Simulation summary

Formula; System; Functional; Remark; Result
gas-phase bond fission of MnH(CO) yielding Mn(CO) + H; -; B2GP-PLYP-D3(BJ)//ωB97X-D3(BJ); "not checked against measurements; spin-contaminated; a ligand is only loosely held, with no true bond"; dissociation energy at 0 K 1.88 eV
an O vacancy holding one H in amorphous In-Zn oxide (In:Zn = 1:5); mean over 5 sites with 4 Zn around the site; HSE; "a learned potential made the glass; not checked against measurements"; lowest single-jump barrier, M–H → M′–H, charge +1 1.42 eV